Simulation summary

Task: estimate the r²SCAN result for La8RhSb2 in C2/m, monoclinic.
Answer: mean Bader basin volume (La) 32.3 Å³, mean Bader basin volume (Rh) 34.0 Å³ and mean Bader basin volume (Sb) 41.9 Å³

Q: What does r²SCAN give for Ta2NbW in Fm-3m, cubic?
A: The mean Bader basin volume (Ta) is 16.4 Å³, the mean Bader basin volume (Nb) is 15.8 Å³ and the mean Bader basin volume (W) is 20.8 Å³.